{"compound": "WC", "space_group": "P-6m2", "system": "WC-type structure, in biaxial tension in (11-20), equal strains in the plane, free along its normal", "method": "r2SCAN", "stiffness of the softest long-wavelength acoustic wave (at 8% biaxial strain) [GPa]": 134.2, "stiffness of the softest long-wavelength acoustic wave (at 10% biaxial strain) [GPa]": 50.1}
{"compound": "wurtzite AlN", "space_group": "P63mc", "system": "Co on Al's site, charge -2, spin 1, about C1 symmetry", "method": "DD-PBE0 on HSE06 geometries", "net spin on all the Al atoms [electrons]": -0.01, "net spin on all the Co atoms [electrons]": 1.94, "net spin on all the N atoms [electrons]": 0.07}
{"compound": "(-111) surface of monoclinic HfO2, originally clean, then F-substituted (O replaced by 2 F, 3.1 per nm²)", "system": "recoil ejection of Hf from the surface, kick along the outward normal to the Hf atom, which has 4 Hf-O and 3 Hf-F bonds to the surface and lies 1.78 Å below the highest atom, 1.31 nm² cell at 0 K, one trajectory after a recoil of 23.71 eV, the departing fragment being the kicked atoms with any ligands that hung on them, less any that have broken away", "method": "r2SCAN molecular dynamics", "magnetic moment within the departing fragment's atomic spheres (at 10.21 fs) [μB]": 0.00, "magnetic moment within the departing fragment's atomic spheres (at 21.79 fs) [μB]": 0.00, "magnetic moment within the departing fragment's atomic spheres (at 34.71 fs) [μB]": 0.00, "magnetic moment within the departing fragment's atomic spheres (at 46.87 fs) [μB]": 0.00, "magnetic moment within the departing fragment's atomic spheres (at 63.83 fs) [μB]": 0.00, "magnetic moment within the departing fragment's atomic spheres (at 85.08 fs) [μB]": 0.00}
{"compound": "bilayer of HfSSe (Se-Hf-S from the bottom) on SnS2 in AbC AcB stacking", "system": "stacking sequence read from the bottom up, capital letters denote anions, lattice-matched by strain", "method": "rev-vdW-DF2", "remark": "not checked against measurements", "valence band maximum relative to the vacuum above [eV]": -5.899, "conduction band minimum relative to the vacuum above [eV]": -5.370}
{"compound": "regular Si–O bond near the m-HfO2(001)/a-SiO2 interface", "system": "0.6 Å into the amorphous SiO2 from interface 1, total charge 0, reaction: Si-O + HF → Si-F + H-O", "method": "r2SCAN", "remark": "one path at one site in one model; the bonds that change differ from those named; an end point may not be fully relaxed; not checked against measurements", "forward barrier [eV]": 1.63}
{"compound": "Ga2O3 (amorphous)", "system": "O atom (neighbours Ga at 1.82 Å (which has 4 O), Ga at 1.90 Å (6 O), Ga at 1.96 Å (6 O)), pristine, quenched model 8, 1 eV broadening, energies calibrated against the measured ZnO peak", "method": "LAK with a full core hole on r2SCAN geometries", "remark": "not checked against measurements; a learned potential made the glass", "peak cross-section of the O K-edge absorption (1st of 2 peaks) [Mb]": 1.04, "peak cross-section of the O K-edge absorption (2nd of 2 peaks) [Mb]": 0.94}
{"compound": "reaction Cu(P(CH3)3)(Cp)* → Cu(P(CH3)3)* + (Cp)* on Al-terminated θ-CuAl2(001) precovered with 3.3 (Cp) per nm²", "system": "slab cell with a surface area of 1.83 nm²", "method": "harmonic transition-state theory on optB88-vdW//rev-vdW-DF2", "remark": "the same calculation in rev-vdW-DF2 missed its lab check on clean surfaces' barriers; the barrier may be far too high, as the path may not begin at the reactant's lowest pose; the surface itself rearranges; the layer rearranges into a higher form than its reference, and a lower one may exist; the search may have missed a lower arrangement of the layer; any barrier to entering the layer is left out; may be too fast, as any rise to the separated fragments isn't counted", "log10 of the reaction probability per collision from the gas (300 °C, if the layer doesn't block it)": -1.7}
{"compound": "a-InZnO (In:Zn = 1:2)", "system": "Zn atom (neighbours O at 1.94, 1.95, 2.01, 2.35 and 2.41 Å; nearest metal Zn at 3.00 Å; 2.47 Å from the defect) at interstitial H (charge +1; as a hydroxyl; nearest metals Zn at 2.4 Å, Zn at 2.5 Å, Zn at 2.5 Å, In at 2.6 Å and Zn at 2.6 Å)", "method": "r2SCAN ΔSCF", "remark": "not checked against measurements; a learned potential made the glass; without the cell's charged background, about 0.2 eV higher per unit of positive charge", "core-level Zn 2p binding-energy shift (relative to its element's mean in the defect-free film) [eV]": 0.08}
{"compound": "Al+Ta co-substituted Hf0.5Zr0.5O2 with the tetragonal P42/nmc structure (cation-site fractions: 6.25% Al, 6.25% Ta)", "system": "Hf14Zr14Al2Ta2O64 SQS supercell, one configuration, matched to the polar phase's (001) plane at 0% biaxial strain, own lowest-energy orientation", "method": "HSE06 on r2SCAN+rVV10 geometries", "remark": "the same calculation in r2SCAN+rVV10 missed its lab check; the tetragonal cell is distorted, and is tetragonal only on average", "energy relative to the polar Pca21 film [meV per formula unit]": 15.8}
{"compound": "polar Pca2₁ phase of HfO2 with 6.25 cat.% Ca and compensating vacancies on 3.12% of O sites", "system": "(001)-oriented film at 0% epitaxial strain, biaxial, one Hf30Ca2O62 special quasirandom structure, uniform switching through the Pbcm phase, oxygen ions passing through the cation planes", "method": "PBEsol", "remark": "not checked against measurements", "switching barrier [meV per formula unit]": 156.1, "energy of the reversed state relative to the start, with the dopants left in place [meV per formula unit]": 0.0, "spontaneous polarization (half the charge switched along c) [μC/cm²]": 64.5}
{"compound": "the aqueous cleavage of the Al-O bond of AlCl2(H2O)-OAl(OH)2(H2O) (a cluster model of Al2O3) by acid hydrolysis with H3O⁺", "system": "3 further explicit waters, etchant at 1 mol/L, hydrolysis", "method": "ωB97M-V/SMD//B3LYP-D4", "remark": "this method missed its lab check; includes the metal's uptake of water; the metal may hold too few waters; forms with a further bridge, which can be much lower, were left out", "electronic energy of the reactant complex relative to the separated reactants [kJ/mol]": -141.1, "electronic energy of the transition state relative to the separated reactants (Al-O breaks) [kJ/mol]": -98.9, "electronic energy of the product complex relative to the separated reactants [kJ/mol]": -112.7}
{"compound": "hydrolytic Nb–N bond scission by H2O in aqueous solution (oxidised niobium nitride surface modelled as a NbO(OH)2-NHNbO(OH)2 cluster)", "system": "neat H₂O, hydrolytic route, 3 added explicit H₂O", "method": "ωB97M-V/C-PCM//B3LYP-D4", "remark": "this method missed its lab check; the change with temperature is unreliable; the metal has fewer neighbors than in many solids, so may react far more easily than its film; the metal may hold too few waters; ωB97M-V's barriers on metals are below measured ones; forms with a further bridge, which can be much lower, were left out", "log10 of the Eyring rate per bond in s⁻¹ (80 °C, in pure water)": 8.3, "log10 of the Eyring rate per bond in s⁻¹ (160 °C, in pure water)": 9.3}
{"compound": "the aqueous cleavage of the Ge-Si bond of Ge(OH)-Si at a corner of a ten-atom cage cut from silicon and capped with H, as on a (111) face, with Si elsewhere (a cluster model of SiGe) by HF2⁻", "system": "3 further explicit waters, etchant at 1 mol/L, direct path with no adduct", "method": "LC-ωPBE-D3(BJ)/SMD//B3LYP-D4", "remark": "this method missed its lab check; a lower path may exist; ωB97M-V's barriers for Ge and SiGe are far above those from measured etch rates", "Gibbs energy barrier at 25 °C (largest rise from the reactants or any minimum reached first) [kJ/mol]": 167.7, "log10 of the Eyring rate per bond in s⁻¹ (25 °C, 1 mol/L of etchant)": -16.6}
{"compound": "alpha-quartz silica", "system": "zirconium-hafnium pair (ZrSi–HfSi), charge -1, spin 1/2, about C1 symmetry, nucleus: Zr with 4 O at 1.97 to 2.00 Å, part of the defect and with the most spin", "method": "HSE06", "remark": "not checked against measurements; a lower, rearranged state exists; the sign means little, as η is near 1", "quadrupole coupling eQVzz/h of ⁹¹Zr [MHz]": 56.4, "field-gradient asymmetry η": 0.90}
{"compound": "gas-phase protolysis Ru(CH3)Cp(CO)2 + HCl → Ru(CH3)Cl(CO)2 + CpH", "method": "PW6B95-D3(BJ)//ωB97X-D3(BJ)", "remark": "the same calculation in ωB97M-V missed its lab check on transition metals' reaction enthalpies", "reaction enthalpy at 298 K [kJ/mol]": 115.3}
{"compound": "bare amorphous Al2O3", "system": "surface O atom (bonded to 3 Al, and to Ti of the adsorbate; 0.5 Å below the adsorbate-free surface's top heavy atom) beside intact adsorbed TiCl4, coverage 0.90 per nm²", "method": "PBEsol ΔSCF on r2SCAN+rVV10 geometries", "remark": "its lab check passed, but had no case like this; one small patch, and a learned potential made the glass; at best metastable, as a reacted form is lower", "core-level O 1s binding energy (from the vacuum level of the adsorbate-free surface, calibrated to one measured line) [eV]": 537.02, "core-level O 1s binding-energy shift (relative to the substrate's own line) [eV]": 0.13}